DFT results

3C-SiC in F-43m, Ir on Si's site by G₀W₀@r²SCAN + r²SCAN relaxation energies (remark: spin-orbit coupling matters here, and is left out; less sure for a partly filled d or f shell; a charge may not be stable; not converged with the cell's size; not checked against measurements) -> (+2/+1) level relative to the valence band maximum -0.18 eV
bare silicon (001) surface with a 2×1 reconstruction, band of the antisymmetric B-H stretch of BH2 bonded to Ge (one mode per cell) at the reacting site after the step BH3(g) → BH2* + H* (at neighbouring atoms of two dimers in one row (bare Si and bare Ge)), 2.4 nm² cell by r²SCAN+rVV10 (remark: the product may have lower forms) -> average bond length for the stretching mode 1.190 angstrom, bond-parallel Cartesian force constant k_∥ between the two bonded atoms 22.8 eV/Å²